Calculations on the (10-10) surface plane of trigonal SrPt2CuSi2 [P-3m1] (3.6 Å slab) with HSEsol (remark: doubtful) yield an E_vac − EF of 4.35 eV. Calculations on copper on the gold site (Cu_Au) (3-fold site) in monoclinic Sr3Au4Al2 [C2/m] (substitution level 1/12) with r²SCAN yield an electronic DOS in a window of about ±0.4 eV centered on the Fermi energy of 0.512 states/eV per atom.